Calculated properties

Calculations on the (1 0 3) Rh2ThGe2 surface in I4/mmm, no. 139 with r2SCAN meta-GGA (remark: on (103), C next to Th, H to Rh and Th) yield an energy barrier for dissociating gaseous CH4 on the surface (r²SCAN) of 1.14 eV, a dissociation barrier of adsorbed CH4 (r2SCAN) of 1.34 eV, a r2SCAN saddle-point energy for CH4 dissociation of 1.14 eV and a dissociative chemisorption energy of CH4 with fragments on neighbouring sites at the r²SCAN level of 1.11 eV.
Calculations on the (0 0 1) Al2Zn3IrNi6 surface in P1, no. 1 with r2SCAN meta-GGA (remark: on the Ni3Zn side of (001), next to Ni) yield an energy barrier for dissociating gaseous CH4 on the surface (r²SCAN) of 0.46 eV, a dissociation barrier of adsorbed CH4 (r2SCAN) of 0.54 eV, a r2SCAN saddle-point energy for CH4 dissociation of 0.46 eV and a dissociative chemisorption energy of CH4 with fragments on neighbouring sites at the r²SCAN level of -0.23 eV.
With r2SCAN meta-GGA, we obtain for the (0001) Cu3RhMg2 surface in R-3m, no. 166 (remark: on the Mg side of (0001), next to Rh) an energy barrier for dissociating gaseous CH4 on the surface (r²SCAN) of 0.64 eV, a dissociation barrier of adsorbed CH4 (r2SCAN) of 0.74 eV and a r2SCAN saddle-point energy for CH4 dissociation of 0.64 eV.
Calculations on the (0 0 1) VZrGe surface in P4/nmm, no. 129 with r2SCAN meta-GGA (remark: on (001), next to Zr) yield an energy barrier for dissociating gaseous CH4 on the surface (r²SCAN) of 0.56 eV, a dissociation barrier of adsorbed CH4 (r2SCAN) of 0.76 eV, a r2SCAN saddle-point energy for CH4 dissociation of 0.56 eV and a dissociative chemisorption energy of CH4 with fragments on neighbouring sites at the r²SCAN level of -0.52 eV.
Calculations on the (1 0 1) Ga6InNi8Ti surface in P4/mmm, no. 123 with r2SCAN meta-GGA (remark: on the TiNi4Ga3 side of (101), C next to Ti, H to Ni and Ti) yield an energy barrier for dissociating gaseous CH4 on the surface (r²SCAN) of 0.60 eV, a dissociation barrier of adsorbed CH4 (r2SCAN) of 0.84 eV, a r2SCAN saddle-point energy for CH4 dissociation of 0.60 eV and a dissociative chemisorption energy of CH4 with fragments on neighbouring sites at the r²SCAN level of 0.06 eV.
Calculations on the (0 1 0) MoTaBC surface in Cmcm, no. 63 with r2SCAN meta-GGA (remark: on (010), C next to Ta, H to C and Ta) yield an energy barrier for dissociating gaseous CH4 on the surface (r²SCAN) of 0.85 eV, a dissociation barrier of adsorbed CH4 (r2SCAN) of 0.99 eV and a r2SCAN saddle-point energy for CH4 dissociation of 0.85 eV.
Calculations on the (111) surface of IrPd3Pt4Si4 in P-43m with r2SCAN meta-GGA (remark: on the IrPt3 side of (111), next to Ir) yield an energy barrier for dissociating gaseous CH4 on the surface (r²SCAN) of 0.38 eV, a dissociation barrier of adsorbed CH4 (r2SCAN) of 0.50 eV, a r2SCAN saddle-point energy for CH4 dissociation of 0.38 eV and a dissociative chemisorption energy of CH4 with fragments on neighbouring sites at the r²SCAN level of 0.04 eV.
With r2SCAN meta-GGA, we obtain for the (001) surface of La5Tl3 in P4/ncc (remark: on (001), C next to La, H to La and Tl) an energy barrier for dissociating gaseous CH4 on the surface (r²SCAN) of 0.67 eV, a dissociation barrier of adsorbed CH4 (r2SCAN) of 0.85 eV and a r2SCAN saddle-point energy for CH4 dissociation of 0.67 eV.